Simulation summary

crystal; space group; case; theory; remark; result
HfS3; P21/m, monoclinic; hafnium-site scandium (Sc_Hf), 1 of 8 replaced; rVV10; -; ΔE_sub 0.7 eV
Pd5Au4Ag2; P-1; (010) surface, 14.5 Å film; N12; doubtful: it includes the strain energy of another functional's geometry; specific surface energy 1.4 J m⁻²
V3Ti3Zr2N4; Pm, monoclinic; nitrogen-site sulfur (S_N) (next to 2 Ti and 4 V), 1 of 8 replaced; DFT-r2SCAN; -; density of electronic states g(E) within roughly 0.4 eV on either side of the Fermi level 0.626 states/eV per atom
(100) InCu8 surface; I4/mmm, tetragonal; 3.9 Å thin film; DFT-HSE06; doubtful: it includes the strain energy of another functional's geometry; specific surface energy 1.4 J m⁻²
Be2PN3; Cmc21, orthorhombic; -; DFT (LDA); -; "computed max. energy gap near E_F 4.780 eV; computed electronic gap between occupied and empty levels 4.780 eV"
Zr2MoW3O16; P1; -; DFT-PBEsol; -; "median energy of optical transitions 6.337 eV; energy of mixing ΔE_mix (reference states: ZrMo2O8 and ZrW2O8, both in space group C2/c) 2.678 meV atom⁻¹"
ReTe2; -; film with its surfaces parallel to the (001) planes, approximately 13 Å thick; DFT-HSE06; doubtful: this k-mesh is coarse for a metal; work function Φ 4.8 eV
Zn2HgCd2S5; Cm, monoclinic; -; DFT-PBEsol; -; electron band mass 0.11 m_e